First-principles data

1. rhombohedral CdZn5Se3S3 in #146, (1,1) superlattice: PET-OMAD-S (machine-learned potential) ΔE_f -0.70 eV atom⁻¹